Simulation summary

loss of one I atom from adsorbed SiHI2 to the surface, forming SiHI* and I*, on Si-terminated TaSi2(10-12)
functional: harmonic transition-state theory on optB88-vdW//rev-vdW-DF2
remark: the same calculation in rev-vdW-DF2 missed its lab check on barriers; no saddle, as the path falls straight to the products
log10 of the forward rate constant in s⁻¹ (200 °C): 10.4
log10 of the forward rate constant in s⁻¹ (300 °C): 10.7
log10 of the forward rate constant in s⁻¹ (400 °C): 10.9

dissociation step *C2H5 → *CH3 + *CH2 on the (110) facet of IrAl terminated by both Al and Ir
functional: harmonic transition-state theory on rev-vdW-DF2
remark: this method missed its lab check on barriers
log10 of the forward rate constant in s⁻¹ (200 °C): -3.4
log10 of the forward rate constant in s⁻¹ (300 °C): -0.6
log10 of the forward rate constant in s⁻¹ (400 °C): 1.3
log10 of the backward rate constant in s⁻¹ (300 °C, per site at unit coverages): 1.6

dissociation step *CHCC → *CH + *C2 on the (110) facet of Mo
functional: harmonic transition-state theory on rev-vdW-DF2
remark: this method missed its lab check on barriers
log10 of the forward rate constant in s⁻¹ (200 °C): 8.3
log10 of the forward rate constant in s⁻¹ (300 °C): 9.1
log10 of the forward rate constant in s⁻¹ (400 °C): 9.7
log10 of the backward rate constant in s⁻¹ (300 °C, per site at unit coverages): 1.3

the reaction MeCpH* → (MeCp)* + H* on Si-terminated PtSi(011) (axes b < a < c), MeCpH: 1-methylcyclopentadiene
functional: harmonic transition-state theory on r2SCAN+rVV10//rev-vdW-DF2
remark: the same calculation in rev-vdW-DF2 missed its lab check on barriers
log10 of the forward rate constant in s⁻¹ (200 °C): 1.1
log10 of the forward rate constant in s⁻¹ (300 °C): 3.4
log10 of the forward rate constant in s⁻¹ (400 °C): 5.1
log10 of the backward rate constant in s⁻¹ (300 °C, per site at unit coverages): 2.7
log10 of the reaction probability per collision from the gas (300 °C): 0.0

elementary step Al(CH3)2* + ScBr3* → Al(CH3)2Br* + ScBr2* on Al/Sc-terminated Al3Sc(111)
functional: harmonic transition-state theory on optB88-vdW//rev-vdW-DF2
remark: the same calculation in rev-vdW-DF2 missed its lab check on barriers; the saddle is only one stage's, and another may be higher; a lower path, on which other bonds change too, may exist; DFT didn't follow the whole path
log10 of the forward rate constant in s⁻¹ (200 °C, per site at unit coverages): 0.6
log10 of the forward rate constant in s⁻¹ (300 °C, per site at unit coverages): 2.6
log10 of the forward rate constant in s⁻¹ (400 °C, per site at unit coverages): 4.1
log10 of the backward rate constant in s⁻¹ (300 °C, per site at unit coverages): 10.4

H-transfer step from adsorbed NH2 to the Rh(111) surface, NH2* → NH* + H*
functional: harmonic transition-state theory on optB88-vdW//rev-vdW-DF2
remark: the same calculation in rev-vdW-DF2 missed its lab check on barriers
log10 of the forward rate constant in s⁻¹ (200 °C): 4.4
log10 of the forward rate constant in s⁻¹ (300 °C): 6.0
log10 of the forward rate constant in s⁻¹ (400 °C): 7.1
log10 of the backward rate constant in s⁻¹ (300 °C, per site at unit coverages): 3.0

the reaction (CH3)3CNH2* → CH3C(CH2)(CH3)NH2* + H* on Ir(111)
functional: harmonic transition-state theory on optB88-vdW//rev-vdW-DF2
remark: the same calculation in rev-vdW-DF2 missed its lab check on barriers
log10 of the forward rate constant in s⁻¹ (200 °C): 5.7
log10 of the forward rate constant in s⁻¹ (300 °C): 6.9
log10 of the forward rate constant in s⁻¹ (400 °C): 7.8
log10 of the backward rate constant in s⁻¹ (300 °C, per site at unit coverages): 5.1
log10 of the reaction probability per collision from the gas (300 °C): 0.0

BH3* → BH2* + H* on Ru(0001) precovered with 5.9 Cl/nm², 1.02 nm² cell
functional: harmonic transition-state theory on RPBE//rev-vdW-DF2
log10 of the forward rate constant in s⁻¹ (200 °C): 11.7
log10 of the forward rate constant in s⁻¹ (300 °C): 12.0
log10 of the forward rate constant in s⁻¹ (400 °C): 12.3
log10 of the backward rate constant in s⁻¹ (300 °C, per site at unit coverages): 9.4